Computed values

compound & symmetry & experiment & functional & remark & ΔE$_{f}$ [eV/atom] \\
\hline
GeSn3 & Cmme & - & MACE-MPA-0 (machine-learned potential) & - & 0.11 \\
AuCu$_{4}$In intermetallic & F$\bar{4}$3m & - & r²SCAN+SOC & doubtful: it includes the strain energy of another functional's geometry & -0.03 \\
KRbSiF2Cl4 & Cm & - & r²SCAN+D3(BJ) & doubtful: it includes the strain energy of another functional's geometry & -2.33 \\
AuGeTe$_{4}$ & C2/m & - & DFT (PBEsol) & - & -0.06 \\
InGaPAs & P3m1 & - & MACE-MPA-0 (machine-learned potential) & - & -0.28 \\
Hf$_{2}$CSb & P6$_{3}$/mmc & - & hybrid DFT (HSE06) & - & -0.85 \\
RhCu$_{2}$Al$_{4}$ intermetallic & Cmmm & - & vdW-DF3-opt1 & - & -0.50 \\
CdAg intermetallic & P4/nmm & CdAg (Pm-3m): formation enthalpy -10.9 kJ/mol (298 K) & rev-vdW-DF2 & - & -0.03 \\